Calculated properties

| Compound | Space group | Case | Theory | Remark | Result |
|---|---|---|---|---|---|
| cubic K2AgAsBr6 | Fm-3m | - | DFT-HSE06 | - | calculated bandgap 1.3 eV |
| tetragonal CaNiGeH | P4/nmm | - | DFT-PBEsol | - | room-temperature resistivity 23 μΩ·cm |
| tetragonal BaAgSn3 | I4mm | - | DFT-r2SCAN | - | density 6.88 g/cm^3; decomposition energy ΔE_d (compound minus competing phases) -18 meV/atom; crystal binding energy relative to isolated atoms 3.38 eV atom⁻¹; Fermi-level density of states 0.24 per eV per atom |
| CrB-type ScSi | - | - | r²SCAN+rVV10 | - | atomic volume 18 Å³ per atom |
| Li2InSbS4 | P2/c | - | DFT-r2SCAN | - | calculated lowest direct bandgap 0.97 eV |
| tetragonal Rb4Sr2Sb2O | I4/mmm | - | PBEsol, of the electrons alone, at long wavelengths | - | refractive index n 2.760; n_max − n_min 0.314 |
| monoclinic La6RuPt | P21/m | - | DFT-r2SCAN | - | density 7.36 g/cm^3; decomposition energy ΔE_d (compound minus competing phases) 23 meV/atom; crystal binding energy relative to isolated atoms 4.92 eV atom⁻¹; Fermi-level density of states 1.02 per eV per atom |
| Bi2Br3Cl3 | P3 | - | r²SCAN+rVV10 | - | net magnetization 0.0 μB per atom |
| monoclinic Ag3Y2Co9O18 | C2/m | temperature: 300 | Boltzmann equation in PET-MAD, on a structure that the potential relaxed and DFT didn't | - | proportion of lattice thermal conductivity due to interband phonon tunnelling at 300 K (Boltzmann transport, machine-learned interatomic potential) 2 %; relative contribution of four-phonon processes to the scattering of heat-carrying modes at 300 K, from the Boltzmann transport equation with a machine-learned potential 4 %; Λ at κ_cum/κ_L = 0.5 (MLP-based phonon BTE, 300 K) 34.5 nm |
| hexagonal Hf2InS | P-6m2 | - | DFT-r2SCAN | - | phonon-limited resistivity at 300 K along the most conductive direction (r2SCAN) 29.84 μΩ·cm; resistivity ratio of the least conductive to the most conductive direction at the r2SCAN level 1.79; ρ_ph(77 K) from Ziman's formula with r2SCAN 6.44 μΩ·cm; phonon-limited (1/ρ)(dρ/dT) at T = 300 K from r2SCAN 0.36 % per K; τ_Drude (300 K, r2SCAN) 11.5 fs; Drude plasma frequency calculated with r2SCAN 3.49 eV |
| Zn2GaTaN4 | I-42m | temperature: 300, grain: 20 | Boltzmann equation in PET-OMAD (on a structure that the potential relaxed and DFT didn't) | - | average κ_L at 300 K (MLIP, BTE) 43.50 W/m·K; MLIP-BTE lattice thermal conductivity κ_L in the best-conducting direction at 300 K 45.90 W/m·K; lattice thermal conductivity along the least conductive direction at 300 K (BTE, machine-learned potential) 38.7 W/m·K; ratio of largest to smallest principal lattice thermal conductivity at 300 K from the phonon Boltzmann equation with a machine-learnt potential 1.19; average isotopically pure lattice thermal conductivity at 300 K (BTE, machine-learning potential) 46.90 W/m·K; MLIP-BTE average phonon linewidth normalized by frequency at 300 K 0.4 % |
| hexagonal MgNiN | P-6m2 | - | r²SCAN+rVV10 | the magnetic order is undecided | net magnetization 0.0 μB per atom |